{"formula": "cubic magnesium germanide", "xc": "LDA", "remark": "without LO-TO splitting", "maximum zone-center phonon frequency (no LO-TO splitting) [1/cm]": 259}
{"formula": "trigonal HfZrPtSe6", "sg": "P3m1, trigonal", "case": "(0001) plane strained biaxially by +1%, remaining dimensions unchanged", "xc": "r2SCAN+rVV10", "wavenumber of the lowest-lying optical phonon at the Brillouin zone centre (negative if imaginary) [1/cm]": 18.91}
{"formula": "monoclinic InGa2BSb3P", "sg": "Cm, monoclinic", "case": "ε_biax = -1% in the (010) plane", "xc": "r2SCAN", "cell volume per atom [Å³ per atom]": 25.0}
{"formula": "HfSnS4", "sg": "P3m1", "case": "+1.5% biaxial strain in the (0001) plane", "xc": "r2SCAN+D3(BJ)", "lattice parameter a [Å]": 3.694, "c-axis length [Å]": 11.78, "mass per unit volume [g/cm^3]": 5.074, "mean nearest-neighbour distance [Å]": 2.564, "distance from sulfur to the closest atom in its first coordination shell [Å]": 2.550, "largest S–ligand distance in the first coordination shell [Å]": 2.579}
{"formula": "tetragonal ordered RuNiGe0.5Si0.5", "sg": "P4mm, tetragonal", "xc": "LAK", "DOS within ~0.2 eV of EF [states/eV per atom]": 0.313, "spin polarisation of the electronic states near the Fermi level [%]": -53.69, "largest local magnetic moment (spin contribution) [Bohr magnetons]": 1.389}
{"formula": "orthorhombic ordered Mg0.75Zn0.25Se", "sg": "Amm2, orthorhombic", "xc": "r2SCAN", "wavenumber of the lowest-lying optical phonon at the Brillouin zone centre (negative if imaginary) [1/cm]": 24.85, "average high-frequency dielectric constant": 4.506, "direction-averaged n(0)": 2.123}
{"formula": "orthorhombic AuP", "sg": "Imma, orthorhombic", "xc": "PBEsol", "remark": "without LO-TO splitting", "maximum zone-center phonon frequency (no LO-TO splitting) [1/cm]": 504}
{"formula": "Sr2CaS3", "sg": "P-3m1", "xc": "PBEsol", "static k value": 11.6}
{"formula": "rhombohedral ordered Mg0.8Zn0.2S0.8Se0.2", "sg": "R3m, rhombohedral", "xc": "r2SCAN", "mass per unit volume [g/cm^3]": 2.703, "mean nearest-neighbour distance [Å]": 2.428, "lattice parameter a [Å]": 4.007, "c-axis length [Å]": 49.03, "mean distance between the magnesium site and the 4 closest atoms [Å]": 2.459}
{"formula": "tetragonal ordered MgCd1.5Zn0.5Sc", "sg": "P-4m2, tetragonal", "xc": "HSE06", "E_form [eV/atom]": -0.26}
{"formula": "cubic CuGaC4N4", "sg": "P-43m, cubic", "xc": "PBEsol", "cell volume per atom [Å³ per atom]": 19.5}
{"formula": "tetragonal Cu4Sn", "sg": "I4/m, tetragonal", "case": "(001) plane strained biaxially by +1.6%, remaining dimensions unchanged", "xc": "PBEsol", "DOS within ~0.2 eV of EF [states/eV per atom]": 0.267, "strain energy [meV/atom]": 5.803, "half-trace of the in-plane stress tensor (compression negative) [GPa]": 4.121}
{"formula": "monoclinic HfO2", "sg": "P21/c", "case": "-2% biaxial strain in the (010) plane", "xc": "r2SCAN", "largest Hf–ligand distance in the first coordination shell [Å]": 2.207, "relative change in the (010) interplanar spacing [%]": 1.489}
{"formula": "KRb2Cu3As2", "sg": "R-3m", "xc": "HSE06", "calculated energy gap [eV]": 2.06}
{"formula": "cubic YSeCl", "sg": "F-43m, cubic", "xc": "SevenNet-0+D3(BJ) (machine-learned potential)", "E_form [eV/atom]": -2.10}
{"formula": "tetragonal HfIn2", "sg": "P4/mmm, tetragonal", "xc": "vdW-DF-C09", "calculated energy gap [eV]": 0.00}
{"formula": "tetragonal YPtAu2", "sg": "I4/mmm, tetragonal", "xc": "PBEsol", "E_form [eV/atom]": -0.79}
{"formula": "MgZn5GeO8", "sg": "Immm", "xc": "r2SCAN", "E_form [eV/atom]": -1.80}
{"formula": "monoclinic FeNi2Se4", "sg": "C2/m, monoclinic", "xc": "PBEsol+DMFT", "maximum dynamically screened moment of a d shell in the paramagnetic state [Bohr magnetons]": 2.246, "max. instantaneous d moment [Bohr magnetons]": 2.619}
{"formula": "tetragonal CaHgZn2Te4", "sg": "I-4, tetragonal", "xc": "rev-vdW-DF2", "cell volume per atom [Å³ per atom]": 34.5}
{"formula": "orthorhombic AgPdO2", "sg": "Pmmm, orthorhombic", "xc": "HSE06", "remark": "doubtful: it includes the strain energy of another functional's geometry", "E_form [eV/atom]": -0.22}
{"formula": "trigonal TiSi2C3", "sg": "P3m1, trigonal", "case": "10 GPa", "xc": "HSE06", "calculated energy gap [eV]": 2.00}
{"formula": "2H-tungsten ditelluride", "sg": "P6_3/mmc, hexagonal", "xc": "r2SCAN+rVV10", "lattice parameter a [Å]": 3.539, "c-axis length [Å]": 14.21, "mass per unit volume [g/cm^3]": 9.457, "mean nearest-neighbour distance [Å]": 2.723, "distance from tellurium to the closest atom in its first coordination shell [Å]": 2.723, "largest Te–ligand distance in the first coordination shell [Å]": 2.723, "experiment": "WTe2 (Pmn21): density 9.43 g/cm³"}
{"formula": "C38-type manganese aluminum germanide", "case": "ε_biax = -2% in the (110) plane", "xc": "HSE12", "remark": "doubtful", "strain energy [meV/atom]": 8.182, "half-trace of the in-plane stress tensor (compression negative) [GPa]": -3.866}
{"formula": "cubic K2TiRuC6", "sg": "Fm-3m, cubic", "case": "using the K2TiRuO6 cell parameters", "xc": "PBEsol+SOC", "DOS within ~0.2 eV of EF [states/eV per atom]": 0.435}
{"formula": "tetragonal Y3Au2Ag", "sg": "P4/mmm, tetragonal", "xc": "MS-PBEl", "calculated energy gap [eV]": 0.00}
{"formula": "HfN", "sg": "P63/mmc", "xc": "WC", "DOS within ~0.2 eV of EF [states/eV per atom]": 0.262, "average vF [10⁵ m/s]": 5.263}
{"formula": "NbWMo4", "sg": "P-1", "xc": "r2SCAN", "cell volume per atom [Å³ per atom]": 16.0}
{"formula": "cubic ordered Zn0.75Cd0.25O", "sg": "P-43m, cubic", "xc": "r2SCAN", "mean κ_lat (T = 300 K) [W m⁻¹ K⁻¹]": 16.18, "average lattice thermal conductivity of the isotopically pure crystal at 300 K [W m⁻¹ K⁻¹]": 17.36}
{"formula": "rhombohedral Zn2Ni3As", "sg": "R-3m, rhombohedral", "xc": "PBEsol+DMFT", "maximum dynamically screened moment of a d shell in the paramagnetic state [Bohr magnetons]": 0.060, "max. instantaneous d moment [Bohr magnetons]": 0.940, "quasiparticle mass renormalisation": 1.263}
{"formula": "Ba2Zn", "sg": "I4/mmm", "xc": "TPSS", "E_form [eV/atom]": -0.11}
{"formula": "orthorhombic CaPd2Al", "sg": "Pmmn, orthorhombic", "xc": "r2SCAN", "electrical resistivity at 300 K [μΩ·cm]": 10.1}